| crystal | system | theory | ionization energy [eV] |
|---|---|---|---|
| thenardite (Na2SO4) | (001) face, 15.4 Å film | HSE06@PBE | 8.4 |